DFT results

We ran r²SCAN+rVV10 on TaP2Se6 in No. 146 and found that its DOS at EF is 0.37 per eV per atom.

When iron disilicide in No. 123 is calculated with r2SCAN meta-GGA, the DOS at EF is 0.30 per eV per atom.

We ran r2SCAN meta-GGA on TiV2P in No. 63 and found that its DOS at EF is 0.51 per eV per atom.

When MgRu4Sn3 in I4/mmm is calculated with r2SCAN meta-GGA, the DOS at EF is 0.30 per eV per atom.

We ran r2SCAN meta-GGA on HfPTe in No. 71 and found that its DOS at EF is 0.073 per eV per atom.

We ran r2SCAN meta-GGA on Ba4NiAu in C2/c and found that its DOS at EF is 0.85 per eV per atom.

When La2PtZn7 in No. 115 is calculated with r2SCAN meta-GGA, the DOS at EF is 0.61 per eV per atom.

We ran r2SCAN meta-GGA on TmMn6Sn6 in P6/mmm and found that its DOS at EF is 0.51 per eV per atom.